- a free-standing (111) film of 2 cation layers cut from polar orthorhombic (Pca21) ZrO2, polar axis c, with 4 × (O replaced by 2 F) on each face per 46 Å² cell, faces named by its polarization as cut: PBEsol on r2SCAN+rVV10 geometries (remark: not checked against measurements; the film left that phase as it relaxed, and what it became depends on the search; the phase may yet survive in DFT) surface excess energy per unit area, averaged over the top and bottom surfaces and referenced to the crystal and free HF and H2O at 0 K -0.976 J m⁻², formation energy relative to bulk monoclinic P21/c and gas-phase HF and H2O at 0 K -644.4 meV per cation, ΔE per O → 2 F exchange vs. the bare slab (HF in, H2O out, negative if favorable) -1.533 eV, vacuum level on the side the polarization points toward minus that on the opposite side 0.39 eV
- substrate-free HfO2 film with a thickness of 8 cation layers, cut parallel to the (101) plane of the polar Pca21 crystal, biaxially strained by -1.5%, bare surfaces, polar axis [001], surface polarity assigned as cut: one-shot HSE06 on r2SCAN+rVV10 orbitals and geometries (remark: not checked against measurements; the film left that phase as it relaxed, and what it became depends on the search) (E_slab − N·E_bulk)/(2A), with E_bulk at the same strain as the slab 1.786 J m⁻², total energy minus that of the strain-free bulk P21/c structure 586.4 meV per cation
- a free-standing (011) film of 8 cation layers cut from polar orthorhombic (Pca21) Hf0.5Zr0.5O2, polar axis c, Hf and Zr in alternate planes, with 3 H2O taken up on each face per 37 Å² cell: r2SCAN+rVV10 (remark: not checked against measurements; includes the effect of the field from its faces' net charge) surface excess energy per unit area relative to the parent crystal and gaseous H2O at 0 K, averaged over both sides 0.056 J m⁻², ΔE vs. bulk m-phase (P21/c) and free H2O at 0 K 55.2 meV per cation
- a free-standing (100) film of 2 cation layers cut from α-PbO2-type (Pbcn) TiO2, indexed on a 4.5 × 5.5 × 4.9 Å cell, bare: r2SCAN on r2SCAN+rVV10 geometries (remark: not checked against measurements; the film left that phase as it relaxed, and what it became depends on the search) surface excess energy per unit area relative to the parent crystal, averaged over both sides 1.367 J m⁻², absolute difference in E_vac between the top and bottom surfaces 0.00 eV
- (0001)-cut slab of B4 (wurtzite, P63mc) GaN with 3 cationic layers and vacuum on both sides, bare, faces named by its polarization as cut: PBEsol in Quantum ESPRESSO on r2SCAN+rVV10 geometries (remark: not checked against measurements; the film left that phase as it relaxed, and what it became depends on the search) surface excess energy per unit area relative to the parent crystal, averaged over both sides 1.800 J m⁻²